Task: estimate the r2SCAN result for Ti2RuIr [P4/mmm].
Answer: imaginary part of the interband dielectric function at 0.5 eV 49, imaginary part of the interband dielectric function at 0.75 eV 28, imaginary part of the interband dielectric function at 1 eV 19, imaginary part of the interband dielectric function at 1.25 eV 17, imaginary part of the interband dielectric function at 1.5 eV 17 and imaginary part of the interband dielectric function at 2 eV 25

Task: estimate the r2SCAN+rVV10 result for La2Ru2I [P63/mmc].
Answer: imaginary part of the interband dielectric function at 0.5 eV 13, imaginary part of the interband dielectric function at 0.75 eV 19, imaginary part of the interband dielectric function at 1 eV 17, imaginary part of the interband dielectric function at 1.25 eV 19, imaginary part of the interband dielectric function at 1.5 eV 17 and imaginary part of the interband dielectric function at 2 eV 14

Task: estimate the r2SCAN result for LaIrC [P42/mmc].
Answer: imaginary part of the interband dielectric function at 0.5 eV 10, imaginary part of the interband dielectric function at 0.75 eV 15, imaginary part of the interband dielectric function at 1 eV 23, imaginary part of the interband dielectric function at 1.25 eV 14, imaginary part of the interband dielectric function at 1.5 eV 14 and imaginary part of the interband dielectric function at 2 eV 12

Q: What does r2SCAN give for YCu12 [I4/mmm]?
A: The imaginary part of the interband dielectric function at 0.5 eV is 151, the imaginary part of the interband dielectric function at 0.75 eV is 88, the imaginary part of the interband dielectric function at 1 eV is 37, the imaginary part of the interband dielectric function at 1.25 eV is 23, the imaginary part of the interband dielectric function at 1.5 eV is 14 and the imaginary part of the interband dielectric function at 2 eV is 11.

Q: What does r2SCAN give for Cu4Au3Ga [Immm, no. 71]?
A: The imaginary part of the interband dielectric function at 3 eV is 9.7 and the imaginary part of the interband dielectric function at 5 eV is 5.4.

Task: estimate the r2SCAN result for Ca2RhAg [Fm-3m, no. 225].
Answer: imaginary part of the interband dielectric function at 0.5 eV 49, imaginary part of the interband dielectric function at 0.75 eV 84, imaginary part of the interband dielectric function at 1 eV 69, imaginary part of the interband dielectric function at 1.25 eV 28, imaginary part of the interband dielectric function at 1.5 eV 17 and imaginary part of the interband dielectric function at 2 eV 14

Q: What does r2SCAN give for NiCu6Au [P4/mmm]?
A: The imaginary part of the interband dielectric function at 3 eV is 8.3 and the imaginary part of the interband dielectric function at 5 eV is 5.9.

Task: estimate the r2SCAN result for Y2ReC2 [Pnma, no. 62].
Answer: imaginary part of the interband dielectric function at 0.5 eV 23, imaginary part of the interband dielectric function at 0.75 eV 19, imaginary part of the interband dielectric function at 1 eV 16, imaginary part of the interband dielectric function at 1.25 eV 15, imaginary part of the interband dielectric function at 1.5 eV 17 and imaginary part of the interband dielectric function at 2 eV 13

Task: estimate the r2SCAN result for Hf5Re24 [I-43m, no. 217].
Answer: imaginary part of the interband dielectric function at 0.5 eV 83, imaginary part of the interband dielectric function at 0.75 eV 51, imaginary part of the interband dielectric function at 1 eV 51, imaginary part of the interband dielectric function at 1.25 eV 39, imaginary part of the interband dielectric function at 1.5 eV 32 and imaginary part of the interband dielectric function at 2 eV 39

Task: estimate the r2SCAN result for CaCu2Al3 [Cmcm, no. 63].
Answer: imaginary part of the interband dielectric function at 0.5 eV 39, imaginary part of the interband dielectric function at 0.75 eV 24, imaginary part of the interband dielectric function at 1 eV 24, imaginary part of the interband dielectric function at 1.25 eV 35, imaginary part of the interband dielectric function at 1.5 eV 34 and imaginary part of the interband dielectric function at 2 eV 31

Task: estimate the r2SCAN result for HfPd3Zn2 [P-3m1, no. 164].
Answer: imaginary part of the interband dielectric function at 0.5 eV 89, imaginary part of the interband dielectric function at 0.75 eV 49, imaginary part of the interband dielectric function at 1 eV 34, imaginary part of the interband dielectric function at 1.25 eV 20, imaginary part of the interband dielectric function at 1.5 eV 13 and imaginary part of the interband dielectric function at 2 eV 10

Task: estimate the r2SCAN result for Ta2B [I4/mcm].
Answer: imaginary part of the interband dielectric function at 3 eV 18 and imaginary part of the interband dielectric function at 5 eV 10

Q: What does r2SCAN give for Mg2RhIn [P63/mmc]?
A: The imaginary part of the interband dielectric function at 0.5 eV is 61, the imaginary part of the interband dielectric function at 0.75 eV is 28, the imaginary part of the interband dielectric function at 1 eV is 18, the imaginary part of the interband dielectric function at 1.25 eV is 13, the imaginary part of the interband dielectric function at 1.5 eV is 10 and the imaginary part of the interband dielectric function at 2 eV is 13.

Task: estimate the r2SCAN result for La2RhPd3Si4 [P-4m2].
Answer: imaginary part of the interband dielectric function at 3 eV 8.4 and imaginary part of the interband dielectric function at 5 eV 7.6

Task: estimate the r2SCAN result for Mo2IrPt [Pmmm, no. 47].
Answer: imaginary part of the interband dielectric function at 0.5 eV 44, imaginary part of the interband dielectric function at 0.75 eV 61, imaginary part of the interband dielectric function at 1 eV 49, imaginary part of the interband dielectric function at 1.25 eV 43, imaginary part of the interband dielectric function at 1.5 eV 48 and imaginary part of the interband dielectric function at 2 eV 40

Q: What does r2SCAN give for D019 Mg0.75Cd0.25?
A: The imaginary part of the interband dielectric function at 0.5 eV is 63, the imaginary part of the interband dielectric function at 0.75 eV is 73, the imaginary part of the interband dielectric function at 1 eV is 144, the imaginary part of the interband dielectric function at 1.25 eV is 58, the imaginary part of the interband dielectric function at 1.5 eV is 29 and the imaginary part of the interband dielectric function at 2 eV is 19.

Task: estimate the r2SCAN result for Cu6Zn2Ge [P-1, no. 2].
Answer: imaginary part of the interband dielectric function at 3 eV 9.5 and imaginary part of the interband dielectric function at 5 eV 6.9

Task: estimate the r2SCAN result for Y2AlSn [Amm2].
Answer: imaginary part of the interband dielectric function at 0.5 eV 35, imaginary part of the interband dielectric function at 0.75 eV 24, imaginary part of the interband dielectric function at 1 eV 16, imaginary part of the interband dielectric function at 1.25 eV 13, imaginary part of the interband dielectric function at 1.5 eV 12 and imaginary part of the interband dielectric function at 2 eV 14

Task: estimate the r2SCAN result for TiTaMnCo [P4mm, no. 99].
Answer: imaginary part of the interband dielectric function at 0.5 eV 28, imaginary part of the interband dielectric function at 0.75 eV 15, imaginary part of the interband dielectric function at 1 eV 18, imaginary part of the interband dielectric function at 1.25 eV 18, imaginary part of the interband dielectric function at 1.5 eV 20 and imaginary part of the interband dielectric function at 2 eV 27

Q: What does r2SCAN give for Ca3Al2Si2 [Immm, no. 71]?
A: The imaginary part of the interband dielectric function at 0.5 eV is 2.9, the imaginary part of the interband dielectric function at 0.75 eV is 7.1, the imaginary part of the interband dielectric function at 1 eV is 12, the imaginary part of the interband dielectric function at 1.25 eV is 11, the imaginary part of the interband dielectric function at 1.5 eV is 8.4 and the imaginary part of the interband dielectric function at 2 eV is 15.

Task: estimate the r2SCAN result for ordered Zn2Ga0.5Al0.5 [Pmmm, no. 47].
Answer: imaginary part of the interband dielectric function at 3 eV 10 and imaginary part of the interband dielectric function at 5 eV 1.4

Q: What does r2SCAN give for MgAgIn [P-6m2, no. 187]?
A: The imaginary part of the interband dielectric function at 3 eV is 7.6 and the imaginary part of the interband dielectric function at 5 eV is 1.6.

Q: What does r2SCAN give for PrRh2Si2 [I4/mmm, no. 139]?
A: The imaginary part of the interband dielectric function at 3 eV is 12 and the imaginary part of the interband dielectric function at 5 eV is 7.7.

Q: What does r2SCAN give for PaPu2Zn6 [R-3m]?
A: The imaginary part of the interband dielectric function at 0.5 eV is 57, the imaginary part of the interband dielectric function at 0.75 eV is 45, the imaginary part of the interband dielectric function at 1 eV is 43, the imaginary part of the interband dielectric function at 1.25 eV is 39, the imaginary part of the interband dielectric function at 1.5 eV is 39 and the imaginary part of the interband dielectric function at 2 eV is 31.

Q: What does r2SCAN give for ZrNbCr4 [F-43m, no. 216]?
A: The imaginary part of the interband dielectric function at 0.5 eV is 17, the imaginary part of the interband dielectric function at 0.75 eV is 30, the imaginary part of the interband dielectric function at 1 eV is 34, the imaginary part of the interband dielectric function at 1.25 eV is 40, the imaginary part of the interband dielectric function at 1.5 eV is 46 and the imaginary part of the interband dielectric function at 2 eV is 48.

Q: What does r2SCAN give for ScTaAl4 [F-43m, no. 216]?
A: The imaginary part of the interband dielectric function at 0.5 eV is 37, the imaginary part of the interband dielectric function at 0.75 eV is 39, the imaginary part of the interband dielectric function at 1 eV is 36, the imaginary part of the interband dielectric function at 1.25 eV is 31, the imaginary part of the interband dielectric function at 1.5 eV is 32 and the imaginary part of the interband dielectric function at 2 eV is 33.

Task: estimate the r2SCAN result for inverse Heusler Fe2NiAl.
Answer: imaginary part of the interband dielectric function at 0.5 eV 6.1, imaginary part of the interband dielectric function at 0.75 eV 22, imaginary part of the interband dielectric function at 1 eV 21, imaginary part of the interband dielectric function at 1.25 eV 28, imaginary part of the interband dielectric function at 1.5 eV 22 and imaginary part of the interband dielectric function at 2 eV 19

Task: estimate the r2SCAN+rVV10 result for Fr2NaI [P4/mmm].
Answer: imaginary part of the interband dielectric function at 0.5 eV 28, imaginary part of the interband dielectric function at 0.75 eV 9.1, imaginary part of the interband dielectric function at 1 eV 3.1, imaginary part of the interband dielectric function at 1.25 eV 2.7, imaginary part of the interband dielectric function at 1.5 eV 5.6 and imaginary part of the interband dielectric function at 2 eV 1.9

Task: estimate the r2SCAN result for GdFeCoSi2 [I-4m2, no. 119].
Answer: imaginary part of the interband dielectric function at 3 eV 12 and imaginary part of the interband dielectric function at 5 eV 7.7

Q: What does r2SCAN give for Sc2AsTe [R3m, no. 160]?
A: The imaginary part of the interband dielectric function at 3 eV is 11 and the imaginary part of the interband dielectric function at 5 eV is 8.3.

Task: estimate the r2SCAN result for Ni6AlSi [P4/mmm].
Answer: imaginary part of the interband dielectric function at 3 eV 8.6 and imaginary part of the interband dielectric function at 5 eV 8.2

Task: estimate the r2SCAN result for Ti4Mo3Ir [Pmmm, no. 47].
Answer: imaginary part of the interband dielectric function at 3 eV 19 and imaginary part of the interband dielectric function at 5 eV 13